DFT results

With r2SCAN meta-GGA, we obtain for Sc2MoB6 [P6/mmm] a density of states within about 0.2 eV of the Fermi energy of 0.149 states/eV per atom, a Hill-averaged shear modulus G$_{H}$ of 228.0 GPa, a Hill-averaged Young's modulus of 516.5 GPa, an elastic constant C$_{11}$ of 593.1 GPa, an elastic constant C$_{12}$ of 43.57 GPa and an elastic constant C$_{13}$ of 117.5 GPa.
Calculations on tetragonal Au$_{2}$HfZr [P4mm] with PET-OMAD-S (machine-learned potential) yield a lowest zone-center optical phonon frequency (negative if imaginary) of 94.42 cm-1.
Calculations on cubic Mo$_{3}$Ru [Pm$\bar{3}$n] with MACE-MPA-0 (machine-learned potential) yield a volume per atom of 15.1 Å3/atom.
With DFT (PBEsol), we obtain for tetragonal Pt$_{3}$Rh [P4/mmm] (remark: doubtful) a density of states within about 0.2 eV of the Fermi energy of 1.831 states/eV per atom.
With M05-2X, we obtain for trigonal BaF$_{6}$FeZn [P312] a max. atomic spin moment m$_{s}$ of 3.765 Bohr magnetons.
Calculations on cubic InTa$_{3}$ [Pm$\bar{3}$n] (at 6 GPa) with r2SCAN meta-GGA (remark: doubtful) yield a lowest zone-center optical phonon frequency (negative if imaginary) of 72.51 cm-1.
Calculations on tetragonal Ag$_{2}$AuIn [I4/mmm] with DFT (PBEsol) yield a formation energy from the elements of -0.12 eV atom⁻¹.
Calculations on Sc5Nb2O12 [C2/m] with DFT (PBEsol) yield a density of states within about 0.4 eV of the Fermi energy of 0.061 states/eV per atom, a Hill-averaged shear modulus G$_{H}$ of 40.70 GPa, a Hill-averaged Young's modulus of 113.0 GPa, an isotropic Poisson ratio (VRH) of 0.388, a polycrystalline P-wave velocity of 6.931 km s⁻¹ and an isotropic aggregate V$_{S}$ of 2.968 km s⁻¹.
Calculations on orthorhombic CuPt$_{3}$ [Pmmm] with DFT (PBEsol) yield a density of states within about 0.2 eV of the Fermi energy of 1.342 states/eV per atom, a mean Fermi speed of 2.729 10⁵ m/s, a Hill-averaged shear modulus G$_{H}$ of 66.26 GPa, a Hill-averaged Young's modulus of 183.0 GPa, an isotropic Poisson ratio (VRH) of 0.381 and a polycrystalline P-wave velocity of 4.271 km s⁻¹.
With r2SCAN meta-GGA, we obtain for triclinic Br$_{2}$Cl$_{2}$CsFr [P$\bar{1}$] (remark: doubtful) a hole conductivity effective mass (directional harmonic mean) of 1.406 mₑ.
With HSE06 hybrid DFT, we obtain for Mg3S2Se [Cc] an a-axis lattice constant of 7.051 angstrom, a cell length b of 12.22 angstrom, a cell parameter along the c axis of 7.046 angstrom, a density ρ of 2.506 g cm⁻³, a mean distance to the closest neighbouring atom of 2.471 angstrom and an angle β between the conventional lattice vectors a and c of 109.4 degrees.
Calculations on monoclinic In$_{2}$O$_{4}$Sr [P2$_{1}$/m] with DFT (PBEsol) yield a lowest zone-center optical phonon frequency (negative if imaginary) of 73.69 cm-1, an orientationally averaged electronic relative permittivity ε$_{r}$,∞ of 4.196 and a n$_{∞}$ (orientational average) of 2.049.